First-principles data

r2SCAN predicts that a Zn atom (bonded to 5 O; 3.76 Å from the defect) at an O vacancy (charge 0; the missing O was bonded to 1 In and 3 Zn; nearest metals In at 1.5 Å, Zn at 1.8 Å, Zn at 1.9 Å, Zn at 2.6 Å and Zn at 3.0 Å) in a-InGaZnO (In:Ga:Zn = 5:1:6) (remark: not checked against measurements; a learned potential made the glass; with the core hole its sign may differ) has an initial-state zinc 1s core-electron binding energy minus its mean value in the film without defects of 0.01 eV and a Zn 1s BE shift (initial state only, same atom, defective minus pristine) of 0.06 eV.

transition-state theory on HSE06-D3(BJ)//r2SCAN+rVV10 predicts that the etch step (*Ge)(*GeH)(*Si)Si(OH) + H2O(g) + H2O(g) → (*GeH)(*Si)Si(OH)2 + *GeH + H2O(g) (H2O breaking the Si-Ge back bond, with a second H2O as the proton's relay) on Si0.5Ge0.5(100) fully covered by OH–Si–Ge–H dimers, with the adsorbates on alternating sides of the row (at the Si that starts bonded to O at 1.66, Si at 2.36, Ge at 2.39 and Ge at 2.47 Å, whose 2.39 Å bond breaks, 1.22 nm² cell) (remark: r2SCAN+rVV10 missed its lab check on barriers; a higher saddle may lie on the way; a lower path may exist; one random arrangement of the alloy) has a common logarithm of the rate coefficient in s⁻¹ for crossing the barrier from the adsorbed state at 25 °C of -18.4, a common logarithm of the rate coefficient in s⁻¹ for crossing the barrier from the adsorbed state at 250 °C of -5.8 and a common logarithm of the rate coefficient in s⁻¹ for crossing the barrier from the adsorbed state at 600 °C of 0.8.

HSE06 on r2SCAN geometries gives an In atom (neighbours O at 2.03, 2.11, 2.21, 2.24 and 2.27 Å; nearest metal Ga at 2.91 Å; 4.86 Å from the defect) at an O vacancy (charge +1; the missing O was bonded to 1 In, 1 Ga and 1 Zn; nearest metals In at 2.3 Å, Zn at 2.3 Å, Ga at 2.6 Å, Zn at 3.2 Å and Zn at 3.4 Å) in amorphous InGaZnO4 of low density (5.53 g/cm³) (remark: not checked against measurements; a learned potential made the glass; it may ionize in a larger cell; this method's Ga and In couplings were 30 to 70% too small in two measured radicals; the isotropic part lacks core polarization) an A_iso(¹¹⁵In) of 91.0 MHz, a smallest-magnitude principal value of the ¹¹⁵In hyperfine tensor of 88.0 MHz, a ¹¹⁵In A-tensor principal value (middle by absolute value) of 89.0 MHz and a ¹¹⁵In HFCC (largest-magnitude principal component) of 95.0 MHz.

r2SCAN + a Boltzmann size-effect model gives Ru2Si (Pnma) ((111) top surface, current in that plane and perpendicular to [1-10], single crystal with fully diffuse surfaces) (remark: not checked against measurements; its bulk resistivity comes from a calculation that missed its lab check) an electrical resistivity as a 5 nm thin film at 295 K of 61.3 μΩ-cm, an electrical resistivity as a 10 nm thin film at 295 K of 52.9 μΩ-cm and an electrical resistivity as a 20 nm thin film at 295 K of 48.8 μΩ-cm.

r2SCAN predicts that an O atom (bonded to 1 In, 1 Ga and 1 Zn; 2.97 Å from the defect) at interstitial H (charge -1; as H on metal; nearest metals In at 1.9 Å, In at 2.1 Å, In at 3.0 Å, Zn at 3.3 Å and Ga at 3.6 Å) in a-InGaZnO (In:Ga:Zn = 4:2:3) (remark: such values missed their lab check; a learned potential made the glass; usually not the lowest form at this charge; the sign means little, as η is near 1) has a ¹⁷O NMR quadrupolar coupling parameter C_Q of 4.64 MHz and a quadrupole asymmetry parameter η of 0.94.

r2SCAN gives the substitutional Pt-Pt pair on Ni sites in nickel silicide NiSi (#62) (MnP type structure, 96-site supercell) a distance between the two platinum atoms in the most energetically favorable arrangement found of 3.41 Å.

r2SCAN+rVV10 predicts that the reaction O-H* + Hf(NMe2)4 → O-Hf(NMe2)3* + HNMe2 (first ligand exchange) on hexagonal La2O3(0001) hydroxylated to 10.0 OH/nm² (1.20 nm² cell) has a zero-point energy correction to the activation energy from the adsorbed state of -0.06 eV, a zero-point correction to ETS, with the separated reactants as the zero of energy of -0.06 eV, a change in zero-point energy on adsorption, before reaction of 0.00 eV and a ZPE(separated products) − ZPE(separated reactants) of 0.08 eV.

r2SCAN predicts that V_O with added S near the a-HfO2/a-InGaZnO4 interface (0.8 Å into the amorphous InGaZnO4 from interface 1) (remark: one site in one model; shallow levels aren't counted; the passivant doesn't stay bonded at the defect; includes a wider rearrangement of the stack) has an equilibrium trap charge state with EF at Ev of a-InGaZnO4 of 4 e and a thermodynamically stable charge state for EF at the a-InGaZnO4 CBM of 2 e.

rev-vdW-DF2 predicts that Co(CO)3 on Al/Co-terminated CoAl(110) (remark: this method missed its lab check) has an energy of formation from Co(s), CH4(g), H2O(g) and H2(g) of 3.40 eV.

transition-state theory on RPBE//r2SCAN+rVV10 gives the reaction Si3H8(g) → Si3H7* + H* (dissociative adsorption) at neighbouring atoms of two dimers in one row (bare Si and bare Si) on clean Si(001)-(2×1) (2.36 nm² cell) (remark: r2SCAN+rVV10 missed its lab check on barriers) a base-10 logarithm of the per-site rate (s⁻¹, per free site) of barrier crossing from the gas at 1 Torr and 400 °C of -3.4, a base-10 logarithm of the per-site rate (s⁻¹, per free site) of barrier crossing from the gas at 1 Torr and 600 °C of -2.5, a base-10 logarithm of the per-site rate (s⁻¹, per free site) of barrier crossing from the gas at 1 Torr and 800 °C of -1.9 and a base-10 logarithm of the per-site rate (s⁻¹, per free site) of barrier crossing from the gas at 1 Torr and 1000 °C of -1.4.

PBEsol gives Al,Ti-codoped m-HfO2 (P21/c), 12.5% Al and 6.25% Ti per cation site, compensating V_O on 3.12% of O sites (stress-free, one quasi-random Hf26Al4Ti2O62 cell) (remark: not checked against measurements; the polar phase is strongly distorted) an energy difference from the polar Pca2_1 phase, E − E(Pca2_1) of -72.6 meV per formula unit.

scalar-relativistic r2SCAN predicts that a pair of neutral Ru and Bi atoms in vacuum (lowest electronic state found, positive if the Bi end is positive) has an electric dipole moment μ(r = 0.9 Å) of 1.41 D, an electric dipole moment μ(r = 1 Å) of 0.99 D, an electric dipole moment μ(r = 1.1 Å) of 0.98 D, an electric dipole moment μ(r = 1.2 Å) of 1.08 D, an electric dipole moment μ(r = 1.3 Å) of 0.95 D and an electric dipole moment μ(r = 1.4 Å) of 1.50 D.